Simulation summary

Compound  Space group  Method  Bulk elastic modulus [GPa]
MoTaSe4  P-6m2  rVV10  49